DFT results

1. free-standing (11-20) film of hexagonal La2O3, space group P-3m1, 7 cation layers thick, indices defined for lattice constants 3.9, 3.9, 6.1 Å, nothing adsorbed: r²SCAN+rVV10 (remark: not checked against measurements) cation sublattice layer spacing L1–L2 (L1 at the surface, both faces averaged) 1.865 Å, cation sublattice layer spacing L2–L3 (L1 at the surface, both faces averaged) 2.010 Å, cation sublattice layer spacing L3–L4 (L1 at the surface, both faces averaged) 1.962 Å